Calculated properties

We ran LDA on radium azide (Ra(N3)2) (C2/c) (compare: mixture) and found that its LDA equilibrium volume is 16.54 Å3/atom and its formation energy in the local density approximation is -0.386 eV/atom.